Computed values

- SiOCN (amorphous, 11 at% H, model formula Si$_{40}$O$_{40}$N$_{18}$C$_{10}$H$_{14}$), reaction Si-C + H2S → Si-SH + H-C of one molecule with one Si-C bond, at one 1.88 Å bond picked as typical, with the attacked Si bonded to 2 O, 1 N and 1 C, and the leaving C to 2 H and 2 Si at angles of 106°, 106° and 129° to the bond, with the molecule beside it, before it reacts: r2SCAN+rVV10 (remark: the glass is a bond-switching model) distance from the attacked Si to the leaving C 1.89 Å, distance from the attacked Si to the molecule's S 3.48 Å, distance from the molecule's S to the transferred H 1.33 Å, distance from the leaving C to the transferred H 4.13 Å
- amorphous silicon oxycarbide with 9% C and no H (modelled as Si42C10O64), reaction Si-C + H2S → Si-SH + H-C of one molecule with one Si-C bond, at one 1.93 Å bond picked as typical, with the attacked Si bonded to 2 O and 2 C, and the leaving C to 4 Si at angles of 108°, 111° and 127° to the bond, in the product: r2SCAN+rVV10 (remark: the glass is a bond-switching model) distance from the attacked Si to the leaving C 3.29 Å, distance from the attacked Si to the molecule's S 2.16 Å, distance from the molecule's S to the transferred H 2.25 Å, distance from the leaving C to the transferred H 1.09 Å
- hydrogenated amorphous silicon carbide (a-SiC:H, 42 at.% H, Si$_{40}$C$_{44}$H$_{60}$ cell), reaction Si-C + H2S → Si-SH + H-C of one molecule with one Si-C bond, at one 1.88 Å bond picked as typical, with the attacked Si bonded to 4 C, and the leaving C to 2 H and 2 Si at angles of 107°, 108° and 111° to the bond, in the product: r2SCAN+rVV10 (remark: the glass is a bond-switching model) distance from the attacked Si to the leaving C 3.39 Å, distance from the attacked Si to the molecule's S 2.14 Å, distance from the molecule's S to the transferred H 2.74 Å, distance from the leaving C to the transferred H 1.08 Å